{"compound": "orthorhombic Ga2AlNAs2", "space_group": "Imm2", "method": "PBEsol", "K_0 [GPa]": 93}
{"compound": "monoclinic Ti4Pt3RuSi8", "space_group": "Pm", "method": "PET-OMat-S (machine-learned potential)", "K_0 [GPa]": 134}
{"compound": "trigonal CdSb4Te7", "space_group": "P-3m1", "method": "rVV10", "K_0 [GPa]": 38}
{"compound": "monoclinic Cd5Hg5S2Se8", "space_group": "Cm", "method": "PET-MAD-S 1.6 (machine-learned potential)", "K_0 [GPa]": 49}
{"compound": "tetragonal GaAlPSb", "space_group": "I-4m2", "method": "PBEsol", "K_0 [GPa]": 66}
{"compound": "cubic Al2Mn", "space_group": "Fm-3m", "method": "PBEsol", "K_0 [GPa]": 82}
{"compound": "C15 CaAl2", "space_group": "Fd-3m", "experiment": "bulk modulus 47 GPa", "method": "LDA", "K_0 [GPa]": 60}
{"compound": "trigonal Li2HfN2", "space_group": "P-3m1", "method": "MACE-MPA-0 (machine-learned potential)", "K_0 [GPa]": 150}
{"compound": "tetragonal ordered Ga0.8Al0.2Sb", "space_group": "I-4", "method": "MACE-MPA-0 (machine-learned potential)", "K_0 [GPa]": 50}
{"compound": "triclinic Sc2Nb2AuAg", "space_group": "P-1", "system": "ordered, space group P-1", "method": "PET-OMat-S (machine-learned potential)", "K_0 [GPa]": 102}
{"compound": "orthorhombic MgCuH3F", "space_group": "Amm2", "method": "PBEsol", "K_0 [GPa]": 39}
{"compound": "LiW3S6", "space_group": "P-3m1", "method": "GFN1-xTB (tight binding)", "K_0 [GPa]": 73}
{"compound": "orthorhombic TaMo6", "space_group": "Fmmm", "method": "PET-MAD-S 1.6 (machine-learned potential)", "K_0 [GPa]": 174}
{"compound": "monoclinic In2GaAlSe6", "space_group": "Cm", "method": "MACE-MPA-0 (machine-learned potential)", "K_0 [GPa]": 46}
{"compound": "trigonal ordered Sn0.5Ge0.5Pb2", "space_group": "P3m1", "method": "r2SCAN", "K_0 [GPa]": 34}
{"compound": "trigonal CoAl2", "space_group": "P-3m1", "method": "MACE-MPA-0 (machine-learned potential)", "K_0 [GPa]": 112}
{"compound": "hexagonal ordered In0.5Ga0.5Te", "space_group": "P-6m2", "method": "SevenNet-0+D3(BJ) (machine-learned potential)", "K_0 [GPa]": 25}
{"compound": "tetragonal Y2ScInN4", "space_group": "I-4m2", "method": "PET-MAD-S 1.6+D3(BJ) (machine-learned potential)", "K_0 [GPa]": 178}
{"compound": "ZrTaSi2", "space_group": "R-3m", "method": "PBE", "K_0 [GPa]": 135}
{"compound": "4H-Ge", "system": "P63/mmc symmetry prior to optimization", "experiment": "Ge (Fd-3m): bulk modulus 77.2 GPa", "method": "MACE-MPA-0 (machine-learned potential)", "K_0 [GPa]": 76}
{"compound": "2H-Si0.5Ge0.5", "method": "r2SCAN", "K_0 [GPa]": 86}
{"compound": "Na2VNbO6", "space_group": "Fm-3m", "method": "SevenNet-0 (machine-learned potential)", "K_0 [GPa]": 171}
{"compound": "orthorhombic TiVMn", "space_group": "Imma", "method": "MACE-MPA-0 (machine-learned potential)", "K_0 [GPa]": 182}
{"compound": "rhombohedral Mg2SnSiO6", "space_group": "R3", "method": "PBEsol+D3(BJ)", "K_0 [GPa]": 174}
{"compound": "Li2MgGeO4", "space_group": "C2/m", "method": "rigid-ion Morse (force field)", "K_0 [GPa]": 135}
{"compound": "tetragonal CaAl2HfO6", "space_group": "P4/mmm", "method": "PBE", "K_0 [GPa]": 197}
{"compound": "orthorhombic Mn3PtZn4", "space_group": "Cmmm", "method": "SevenNet-l3i5 (machine-learned potential)", "K_0 [GPa]": 94}
{"compound": "rhombohedral ordered Ge0.3Si0.7", "space_group": "R3m", "method": "PET-OMat-S (machine-learned potential)", "K_0 [GPa]": 77}
{"compound": "orthorhombic Li3Cu3NAs", "space_group": "Pmmm", "method": "PET-OMAD-S (machine-learned potential)", "K_0 [GPa]": 44}
{"compound": "half-Heusler TiPtGe", "space_group": "F-43m", "method": "PET-OMat-S+D3(BJ) (machine-learned potential)", "K_0 [GPa]": 160}
{"compound": "orthorhombic InCuNiSn", "space_group": "Pmm2", "method": "PET-OMat-S (machine-learned potential)", "K_0 [GPa]": 79}
{"compound": "SnSi7", "space_group": "P-43m", "system": "on the lattice of Si7Ge", "method": "PBEsol", "K_0 [GPa]": 107}